Calculated properties

[DFT (r2SCAN)] low-density a-InGaZnO4 (ρ = 5.24 g/cm³), In atom (bonded to 6 O; 3.82 Å from the defect) at an O vacancy (charge 0; the missing O was bonded to 2 In and 1 Zn; nearest metals In at 1.6 Å, In at 1.7 Å, Zn at 2.2 Å, Ga at 3.2 Å and Zn at 3.3 Å) (remark: such values missed their lab check, which had only other elements; a learned potential made the glass): QCC C_Q for In-115 = 89 MHz, quadrupolar asymmetry parameter ηQ = 0.73